{"formula": "splitting of RhCl(PF3)2* into RhCl(PF3)* and PF3* on the (211) face of rhodium with preadsorbed silicon at 4.5 × 10¹⁴ cm⁻²", "case": "slab cell with a surface area of 1.78 nm²", "xc": "harmonic transition-state theory on r2SCAN+rVV10//rev-vdW-DF2", "remark": "the same calculation in rev-vdW-DF2 missed its lab check on clean surfaces' barriers; a bond is so stretched that an adsorbate may be little more than its pieces; it may split as it lands; no saddle, as the path falls straight to the products; the slab's lower magnetic state isn't used; may be too fast, as any rise to the separated fragments isn't counted; further bonds break past the saddle", "log10(k1/s⁻¹), forward step, T = 200 °C": 13.0, "log10(k1/s⁻¹), forward step, T = 300 °C": 13.1, "log10(k1/s⁻¹), forward step, T = 400 °C": 13.1}
{"formula": "additional gallium atom in the amorphous Hf41Si11N48 matrix", "case": "starting positions at the largest voids, after relaxation, mean over sites", "xc": "r2SCAN meta-GGA", "remark": "this method missed its lab check; a learned potential made the glass; single hops understate the barrier to diffusion", "energy barrier of the most facile single hop [eV]": 1.07, "solution energy at the transition state of the lowest-barrier hop (bulk Ga reference) [eV]": 2.03}
{"formula": "monoclinic HfO2", "sg": "P2_1/c, monoclinic", "case": "substitutional S impurity at the O site neighboring a substitutional Sr impurity at the Hf site (S_O–Sr_Hf), charge -1, spin 1/2, on the O site with 3 Hf at a mean 2.08 Å, about C1 symmetry, nucleus: O with 3 Hf at 2.09 to 2.15 Å, 2.56 Å from the atom with the most spin", "xc": "r2SCAN on HSE06 geometries", "remark": "this charge is never the stable one; in a test radical the isotropic part was over 25% off the all-electron value", "isotropic hyperfine parameter a for ¹⁷O [MHz]": -11.8, "electron–nuclear dipolar coupling constant T for ¹⁷O (A∥ = A_iso + 2T) [MHz]": -7.08}
{"formula": "clean Al(100) surface after addition of 3.1 Cl/nm²", "case": "recoil ejection of AlCl from the surface, kick along the outward normal to the group fragment of 1 Al and 1 Cl as a whole with ligands that it shared with its neighbours, which has 6 Al-Al and 1 Cl-Al bonds to the surface and whose Al lies 3.98 Å below the highest atom, 1.27 nm² cell at 0 K, one trajectory after a recoil of 4.351 eV", "xc": "r2SCAN molecular dynamics", "rise of the fragment of 1 Al and 1 Cl (at 15.17 fs) [Å]": 0.54, "rise of the fragment of 1 Al and 1 Cl (at 31.4 fs) [Å]": 1.07, "rise of the fragment of 1 Al and 1 Cl (at 49.19 fs) [Å]": 1.57, "rise of the fragment of 1 Al and 1 Cl (at 67.57 fs) [Å]": 2.02, "rise of the fragment of 1 Al and 1 Cl (at 93.01 fs) [Å]": 2.54, "rise of the fragment of 1 Al and 1 Cl (at 120.28 fs) [Å]": 3.01}
{"formula": "Br-adsorbed Ag(111) (θ = 3.5 Br/nm², initially adsorbate-free surface)", "case": "0.86 nm² slab cell", "xc": "r2SCAN+rVV10", "remark": "this method missed its lab check on level shifts", "E_vac − EF [eV]": 5.33, "ΔΦ relative to the unmodified surface [eV]": 0.82}
{"formula": "monoclinic ZrO2", "case": "substitutional Cl impurity at the O site neighboring a substitutional Ga impurity at the Zr site (Cl_O–Ga_Zr), charge -1, spin 1/2, on the O site with 3 Zr at a mean 2.09 Å, about C1 symmetry, nucleus: Zr with 7 O at 2.03 to 2.32 Å, 3.97 Å from the atom with the most spin", "xc": "HSE06 hybrid DFT", "remark": "hardly checked against measurements for such a metal; this charge is never the stable one; the orbital term is left out, and may be large; the isotropic part lacks core polarization", "Zr-91 spin-dipolar hyperfine constant A_dip (A∥ = A_iso + 2A_dip) [MHz]": 0.77}
{"formula": "polar Pca2₁ HfO2 containing Lu on 6.25% of cation sites together with compensating O-site vacancies on 1.56% of O sites", "case": "(111) film, +2% biaxial strain, Hf30Lu2O63 SQS cell, single domain, axis 1 = long axis, axis 3 ∥ P (fluorite reference)", "xc": "DFT-LDA", "remark": "not checked against measurements", "effective piezoelectric coefficient d33,f of a clamped film along the film normal [pm/V]": 0.66}
{"formula": "gaseous BMe3(NCMe)", "case": "name: (acetonitrile)trimethylboron", "xc": "G0W0@ωB97X-D3(BJ)//ωB97X-D3(BJ)", "IE of occupied level 1, numbered from the top with degenerate levels merged [eV]": 9.6, "IE of occupied level 2, numbered from the top with degenerate levels merged [eV]": 11.7, "IE of occupied level 3, numbered from the top with degenerate levels merged [eV]": 12.3, "IE of occupied level 4, numbered from the top with degenerate levels merged [eV]": 13.2, "IE of occupied level 5, numbered from the top with degenerate levels merged [eV]": 13.8, "IE of occupied level 6, numbered from the top with degenerate levels merged [eV]": 14.2}